Zn₅Cd₃Te₈ (R3m) / PBEsol / hole effective mass m_h* harmonically averaged over directions: 0.229 m_0
TiCu₂F₆ (P3̄1m) / r²SCAN / minimum optical phonon frequency ω_min at the Γ point (imaginary modes negative): 80.36 cm^-1